Simulation summary

Pb2RuTaO6 (space group P4/mmm)
functional: LDA
remark: doubtful; without LO-TO splitting
ω_max(Γ): 792 cm-1

V2TiReS8 (space group Pmm2)
functional: rVV10
remark: without LO-TO splitting
ω_max(Γ): 428 cm-1

Au2ZnSiSe2Te2 (space group C2)
functional: r2SCAN
remark: without LO-TO splitting
ω_max(Γ): 369 cm-1

Rb4CdZnSn2 (space group C2/m)
functional: r2SCAN
remark: without LO-TO splitting
ω_max(Γ): 220 cm-1

BaGa2GeO6 (space group R-3)
functional: SevenNet-l3i5 (machine-learned potential)
remark: without LO-TO splitting
ω_max(Γ): 598 cm-1

MgLi3 (space group Pm-3m)
functional: PET-OMat-S (machine-learned potential)
remark: without LO-TO splitting
ω_max(Γ): 333 cm-1

CoRuAl (space group P3m1)
functional: PBEsol
remark: without LO-TO splitting
ω_max(Γ): 367 cm-1

CsNaHgBi (space group R3m)
functional: PET-OMat-S (machine-learned potential)
remark: without LO-TO splitting
ω_max(Γ): 160 cm-1

Ir3Ni3Cu (space group Cm)
functional: SevenNet-l3i5 (machine-learned potential)
remark: without LO-TO splitting
ω_max(Γ): 255 cm-1

Pd4NiCuSn2 (space group Pmmm), +1.5% shear strain between [010] and [001]
functional: MACE-MPA-0 (machine-learned potential)
remark: without LO-TO splitting
ω_max(Γ): 193 cm-1

C7H13Cl2N (space group P2_12_12_1)
functional: r2SCAN+D3(BJ)
remark: without LO-TO splitting
ω_max(Γ): 3139 cm-1

Ag2ZnSiSeTe3 (space group Cm)
functional: PBEsol
remark: without LO-TO splitting
ω_max(Γ): 361 cm-1

VNi2Ga (space group P4/mmm)
functional: MACE-MPA-0 (machine-learned potential)
remark: without LO-TO splitting
ω_max(Γ): 225 cm-1

NiAl2 (space group Fm-3m)
functional: PBEsol
remark: without LO-TO splitting
ω_max(Γ): 318 cm-1

MoRuCoSi3 (space group Pmm2)
functional: PET-OMat-S (machine-learned potential)
remark: without LO-TO splitting
ω_max(Γ): 356 cm-1

TaPt3 (space group Fm-3m)
functional: HISS
remark: without LO-TO splitting
ω_max(Γ): 164 cm-1